compound & symmetry & system & method & electron-phonon coupling λ \\
\hline
hexagonal Li$_2$ScTiB$_6$ & P$\bar{6}$m2, hexagonal & - & linear response in PBEsol & 0.38 \\
tetragonal Nb$_4$CoGe & P4/mcc, tetragonal & spin-orbit: if heavy & linear response in r²SCAN & 0.63 \\
cubic Ni$_5$Be$_4$Si$_4$ & P$\bar{4}$3m, cubic & - & linear response in r²SCAN & 0.71 \\
tetragonal Tc$_2$CuIn$_8$ & P4/mmm, tetragonal & - & linear response in PBEsol & 0.47 \\
Ni3ZnN & Pm-3m & - & linear response in PBEsol & 1.10 \\
monoclinic TbScSe$_2$ & C2/m, monoclinic & - & linear response in r²SCAN & 1.13 \\
hexagonal Sc$_4$Mo$_5$C$_9$ & P$\bar{6}$m2, hexagonal & spin-orbit: if heavy & linear response in r²SCAN & 1.79 \\
tetragonal Ti$_2$MoCu & P4/mmm, tetragonal & spin-orbit: if heavy & linear response in r²SCAN & 0.65 \\
SrGaSn & P3m1 & - & linear response in PBEsol & 0.92 \\
Hf6CN5 & C2/m & - & linear response in r²SCAN & 0.59 \\
tetragonal scandium monotelluride & P4/nmm, tetragonal & - & linear response in PBEsol & 0.43 \\
hexagonal Sc$_2$MoTc$_3$ & P6$_3$/mmc, hexagonal & - & linear response in r²SCAN & 0.71 \\